{"formula": "AlGa3SbPAs2", "sg": "Pm", "xc": "PBEsol", "average bond length from P to its 4 closest atoms [Å]": 2.398, "average bond length from Sb to its 4 closest atoms [Å]": 2.595}
{"formula": "CdPbPF", "sg": "P4/nmm", "case": "neutral Pb-on-P antisite defect, 32-site supercell, all Δμ = 0 relative to the elemental phases", "xc": "rVV10", "ΔEf [eV]": 1.03}
{"formula": "tungsten molybdenum silicide WMo2Si6", "sg": "C222", "case": "neutral Mo vacancy, 36-site supercell, all Δμ = 0 relative to the elemental phases", "xc": "PET-OMat-S (machine-learned potential)", "ΔEf [eV]": 2.88}
{"formula": "palladium platinum telluride PdPtTe2", "sg": "R3m", "case": "(11-20) facet, 6.0-Å-thick slab", "xc": "PBEsol", "average nearest-neighbor distance [Å]": 2.590, "vertical distance between the film's topmost and bottommost nuclei [Å]": 4.307, "shortest interatomic distance [Å]": 2.554}
{"formula": "SnGe3S6Se2", "sg": "P1", "xc": "r²SCAN", "average ε∞": 5.540, "polarization-averaged long-wavelength refractive index": 2.354}
{"formula": "Sn2SeTe", "sg": "R-3m", "case": "neutral Sn interstitial, 28-atom cell", "xc": "PBEsol", "maximum atomic displacement in the host lattice [Å]": 0.919}
{"formula": "indium gallium arsenide InGa2As3", "sg": "P3m1", "case": "neutral interstitial Cu atom, 24-site supercell, all Δμ = 0 relative to the elemental phases", "xc": "PW91", "remark": "doubtful: it includes the strain energy of another functional's geometry", "ΔEf [eV]": 1.33}
{"formula": "rutile molybdenum dioxide", "xc": "PBEsol", "remark": "doubtful", "electronic density of states near the Fermi level (within about 0.2 eV) [states/eV per atom]": 0.429, "spin polarization around the Fermi energy [%]": 41.92}
{"formula": "ordered Hf0.5Ti0.5C(010) surface", "sg": "Pmmn", "case": "9.1-Å-thick slab", "xc": "PBE", "surface formation energy [J/m²]": 1.62}
{"formula": "ordered AlP0.5Sb0.5(11-20) surface", "sg": "P3m1", "case": "6.1-Å-thick slab", "xc": "PBEsol", "ionization energy [eV]": 5.10}
{"formula": "ordered Si0.5Ge0.125Sn0.375", "sg": "R3m", "xc": "PBE", "electronic density of states near the Fermi level (within about 0.4 eV) [states/eV per atom]": 0.144}
{"formula": "ordered Sn0.75Ge0.25Se", "sg": "R3m", "xc": "PET-OMat-S (machine-learned potential)", "volume per atom [Å³/atom]": 27.4}
{"formula": "AgCuAu2Sn2", "sg": "Immm", "case": "(100) surface, 4.1 Å film", "xc": "PBE", "electronic density of states near the Fermi level (within about 0.2 eV) [states/eV per atom]": 0.345}
{"formula": "B1 magnesium oxide(110) surface", "case": "13.5-Å-thick slab", "xc": "LDA", "ionization energy [eV]": 4.60, "expt.": "MgO (Fm-3m): ionisation energy = 6.7 eV (MIES)"}
{"formula": "diamond-cubic germanium(111) surface", "sg": "Fd-3m", "case": "film thickness: 13.1 Å, termination: H", "xc": "r²SCAN", "CBM depth below vacuum [eV]": 3.92}
{"formula": "Pt2SSe2Te", "sg": "P3m1", "case": "neutral Pt vacancy (next to 6 Se), periodic cell with 24 atoms", "xc": "PBE+D3(BJ)", "remark": "doubtful: it relaxed to a cell whose proportions differ from the given one's by over 8%", "electronic density of states near the Fermi level (within about 0.4 eV) [states/eV per atom]": 0.333}
{"formula": "CaSrC2O6", "sg": "Pmc21", "case": "neutral O vacancy (site 1 of 4), 40-site supercell, all Δμ = 0 relative to the elemental phases", "xc": "PBE", "ΔEf [eV]": 4.70}
{"formula": "strontium copper antimonide SrCu2Sb2", "sg": "P4/nmm", "case": "(100) facet, 9.0-Å-thick slab", "xc": "PBEsol", "work function φ [eV]": 4.06}
{"formula": "GaAl3O6", "sg": "Cm", "case": "neutral Al vacancy (site 3 of 3), 30-atom cell, from the pure elements", "xc": "SevenNet-0 (machine-learned potential)", "ΔEf [eV]": 12.28}
{"formula": "intermetallic Fe2CoNi", "sg": "P4/mmm", "xc": "PBE", "electronic density of states near the Fermi level (within about 0.2 eV) [states/eV per atom]": 1.222, "mean Fermi velocity ⟨vF⟩ [10⁵ m/s]": 2.394, "spin polarization around the Fermi energy [%]": -75.47, "elastic tensor component C11 [GPa]": 191.2, "elastic tensor component C12 [GPa]": 201.2, "elastic tensor component C13 [GPa]": 167.1}
{"formula": "intermetallic Al2Cu", "case": "(110) thin film, roughly 8 Å in thickness, outermost Al sites occupied by Sn", "xc": "PBE", "work function φ [eV]": 4.18}
{"formula": "lead titanium tin oxide Pb3Ti2SnO9", "sg": "Pm", "case": "neutral Pb vacancy (site 2 of 3), periodic cell with 30 atoms", "xc": "PBEsol", "average nearest-neighbor outward relaxation at the defect site [Å]": 0.214, "maximum atomic displacement in the host lattice [Å]": 0.584}
{"formula": "Cs2SiCl5F", "sg": "I4mm", "xc": "PBEsol", "remark": "doubtful", "direction-averaged hole mass mh (harmonic mean) [m₀]": 1.904}
{"formula": "zinc oxide (ZnO)", "case": "(110) thin film, roughly 9 Å in thickness, outermost Zn sites occupied by Fe", "xc": "PBEsol", "average nearest-neighbor distance [Å]": 2.069, "thickness excluding van der Waals radii [Å]": 7.482, "nearest-neighbour distance from a substitution site to the rest of the slab [Å]": 2.070}